crystal; symmetry; system; theory; result
TiTa2NbC4(110) slab; P4/mmm, tetragonal; slab thickness = 11.0 Å; mTASK; DOS within ~0.2 eV of EF 0.345 states/eV per atom
η-TiNi3(0001) slab; P6_3/mmc, hexagonal; slab thickness = 6.2 Å; DFT-r2SCAN; DOS within ~0.2 eV of EF 1.209 states/eV per atom
Zr6CuAs2; P-62m, hexagonal; -; DFT-HSE06; DOS within ~0.2 eV of EF 0.643 states/eV per atom
PtAu(101) slab; P4/nmm, tetragonal; slab thickness = 10.6 Å; DFT-HSE06; DOS within ~0.2 eV of EF 0.412 states/eV per atom
La6Co2Ni; P-31m; (10-10) surface, 11.9 Å film; DFT-PBEsol; DOS within ~0.2 eV of EF 1.152 states/eV per atom
Zr3Ir2RhAl3(10-10) slab; P-62m, hexagonal; slab thickness = 18.3 Å; DFT-r2SCAN; DOS within ~0.2 eV of EF 0.616 states/eV per atom
CoMnS3; P21/m; -; DFT-PBEsol; "DOS within ~0.2 eV of EF 0.453 states/eV per atom; spin polarization near the Fermi level -20.98 %; modulus of rigidity (Hill average) 54.01 GPa; VRH-averaged elastic modulus E 134.0 GPa; largest local magnetic moment (spin contribution) 2.182 Bohr magnetons; polycrystalline Poisson's ratio ν (Hill average) 0.241"
MoAl; -; (100)-oriented film, approximately 8 Å thick; DFT-r2SCAN; DOS within ~0.2 eV of EF 0.840 states/eV per atom
Pd8ZnIn2; C2/m; (110) surface, 11.7 Å film; DFT-HSE06; DOS within ~0.2 eV of EF 0.281 states/eV per atom
Ti4VPd3; P4/mmm, tetragonal; -; HSE12; DOS within ~0.2 eV of EF 0.706 states/eV per atom
Ni3Fe; R-3m; (11-20) surface, 6.2 Å film; DFT-PBEsol; "DOS within ~0.2 eV of EF 1.348 states/eV per atom; spin polarization near the Fermi level -72.32 %; largest local magnetic moment (spin contribution) 2.979 Bohr magnetons"
ScHf4Rh5; P4/mmm; -; DFT (LDA); DOS within ~0.2 eV of EF 0.873 states/eV per atom
TaV2N(001) slab; C2/m, monoclinic; slab thickness = 11.2 Å; DFT-PBEsol; "DOS within ~0.2 eV of EF 0.791 states/eV per atom; spin polarization near the Fermi level -13.46 %; largest local magnetic moment (spin contribution) 0.879 Bohr magnetons"
CoAl (cobalt aluminide); P3m1, trigonal; (11-20) face, slab thickness = 4.0 Å; DFT-HSE06; "DOS within ~0.2 eV of EF 0.145 states/eV per atom; spin polarization near the Fermi level 67.63 %; largest local magnetic moment (spin contribution) 2.050 Bohr magnetons"
Zr3C2O(010) slab; C2/m, monoclinic; slab thickness = 9.8 Å; DFT-HSE06; DOS within ~0.2 eV of EF 0.295 states/eV per atom
MnAl3; -; (100)-oriented film, approximately 9 Å thick; HISS; "DOS within ~0.2 eV of EF 0.281 states/eV per atom; spin polarization near the Fermi level 21.63 %; largest local magnetic moment (spin contribution) 3.959 Bohr magnetons"